DFT results

## Rh$_{3}$Pd (P4/mmm)
r2SCAN meta-GGA results
atomic volume: 14.0 Å³ per atom

## Mg$_{3}$PtAl$_{3}$Ge$_{2}$ (P$\bar{6}$2m)
r2SCAN meta-GGA results
formation energy: -0.50 eV per atom

## Ga2SeS (R3m), Sb substituting for S, 1 in 7
r2SCAN+rVV10 results
remark: doubtful: it includes the strain energy of another functional's geometry
substitutional energy: 2.19 eV

## ditantalum silicide (Ta$_{2}$Si) (I4/mcm), indium incorporated on the silicon sublattice, 1 of 8 replaced
PET-OMat-S (machine-learned potential) results
substitutional energy: 3.44 eV

## In4Al2B2Sb7As (Imm2)
DFT-LDA results
mean density of states in a window of roughly ±0.4 eV centred on E$_{F}$: 0.141 states/eV per atom

## MnNi4Ge6 (I-42m)
DFT (PBEsol) results
magnetic moment per atom: 0.35 μB per atom

## ordered Al$_{2}$S$_{2}$Te$_{0.5}$Se$_{0.5}$ (Cm)
SevenNet-l3i5+D3(BJ) (machine-learned potential) results
bulk modulus: 32 GPa

## TaMo$_{3}$Se$_{8}$ (Imm2), niobium incorporated on the molybdenum sublattice (site 2 of 2), 1 of 6 replaced
rVV10 results
substitutional energy: -0.58 eV

## Cl$_6$Cs$_2$Ru(110) slab (Fm$\bar{3}$m), 14.3 Å film
DFT (PBEsol) results
highest spin moment of any atom: 1.346 μ_B

## CoPtNi$_{3}$ (I4mm)
TM results
magnetic moment per atom: 0.79 μB per atom

## ordered Rb$_{2}$Al$_{1.5}$In$_{1.5}$ (Imm2)
r2SCAN+D3(BJ) results
calculated band gap: 0.15 eV

## Pd2O3 (Cmmm)
r2SCAN meta-GGA results
mean density of states in a window of roughly ±0.4 eV centred on E$_{F}$: 0.334 states/eV per atom

## In2NP (P3m1), neutral H interstitial, 32-atom cell, from the pure elements
r2SCAN+D3(BJ)-ATM+SOC results
remark: doubtful: it includes the strain energy of another functional's geometry
formation energy E$_{f}$: -0.10 eV

## Sb2OSSe (C2/m, no. 12), 2D sheet, 1L
r2SCAN+D3(BJ)-ATM results
IP: 5.37 eV

## InGa$_{2}$Te$_{3}$ (C2/m)
vdW-DF-cx results
hole conductivity effective mass (directional harmonic mean): 0.393 m₀

## Rb2PdH4 (I4/mmm), K substituting for Rb, 1 in 8
r2SCAN meta-GGA results
a: 6.047 angstrom
lattice parameter c: 8.018 angstrom
average bond length at the dopant site (8 nearest neighbors): 2.898 angstrom
change in average atomic volume: -1.577 %

## LaV$_{6}$Sn$_{6}$ (P6/mmm), antimony incorporated on the tin sublattice (site 1 of 3), 1 of 18 replaced
HSEsol results
mean density of states in a window of roughly ±0.4 eV centred on E$_{F}$: 0.365 states/eV per atom

## La2Pt6Zn, (0001) film, about 12 Å thick (on the ordered crystal's own axes), with Pd for the outermost Pt
r2SCAN meta-GGA results
vacuum work function: 4.48 eV

## Pt$_{2}$Pd(110) slab (I4/mmm), 3.9 Å slab
HSE06 hybrid DFT results
vacuum work function: 5.60 eV

## CaYSe2F (P4/nmm)
DFT (PBEsol) results
mean density of states in a window of roughly ±0.2 eV centred on E$_{F}$: 0.251 states/eV per atom
elastic tensor component C$_{11}$: 107.7 GPa
elastic tensor component C$_{12}$: 45.08 GPa
elastic tensor component C$_{13}$: 41.46 GPa
elastic tensor component C$_{33}$: 90.63 GPa
elastic tensor component C$_{44}$: -11.07 GPa

## Ca2Ag4ZnGa3 (P-4m2), neutral Ag vacancy (site 3 of 3), 30-atom cell, from the pure elements
r2SCAN+D4 results
formation energy E$_{f}$: 0.56 eV

## Hf$_{4}$PdCu(110) slab (P4/mmm), 6.7 Å slab
r2SCAN+D3(BJ)-ATM results
vacuum work function: 3.90 eV

## YZrCu$_{4}$Si$_{4}$ (P4/mmm)
HSE12s results
mean density of states in a window of roughly ±0.4 eV centred on E$_{F}$: 0.175 states/eV per atom

## ScPdGa5 (P4/mmm)
r2SCAN meta-GGA results
mean density of states in a window of roughly ±0.4 eV centred on E$_{F}$: 0.313 states/eV per atom

## TiTaSn$_{4}$ (I4/mcm), neutral tantalum monovacancy, pure-element reservoirs, 24-atom supercell
MACE-MPA-0 (machine-learned potential) results
formation energy E$_{f}$: 0.94 eV

## FrRbO$_{4}$ (C2/m)
DFT (PBEsol) results
remark: without LO-TO splitting
highest-frequency Γ mode without LO–TO splitting: 1186 1/cm

## PdAg$_{2}$ (Pnma)
HSE06 hybrid DFT results
mean density of states in a window of roughly ±0.4 eV centred on E$_{F}$: 0.229 states/eV per atom

## Pt$_{3}$Sn$_{4}$(001) slab (C2/m), 10.8 Å slab
r2SCAN+SOC results
specific surface energy: 0.85 J m⁻²

## Ni$_{5}$GaSe$_{8}$ (I$\bar{4}$m2), neutral nickel self-interstitial, 28-atom host supercell
DFT-LDA results
mean density of states in a window of roughly ±0.4 eV centred on E$_{F}$: 0.671 states/eV per atom

## Ru2CoCu4Al (R3m), Pb substituting for Al, 1 in 4
DFT (PBEsol) results
mean density of states in a window of roughly ±0.4 eV centred on E$_{F}$: 0.795 states/eV per atom
degree of spin polarisation around E$_{F}$: -14.84 %
total spin magnetic moment of the cell: 9.116 μ_B
highest spin moment of any atom: 1.615 μ_B

## Sr$_{2}$CaCu$_{2}$ (P4/mbm)
DFT (PBEsol) results
mean density of states in a window of roughly ±0.4 eV centred on E$_{F}$: 0.631 states/eV per atom

## ordered In$_{0.75}$Ga$_{0.25}$P$_{0.75}$Sb$_{0.25}$(010) slab (Amm2), 16.7 Å slab
PET-OMat-S (machine-learned potential) results
specific surface energy: 0.60 J m⁻²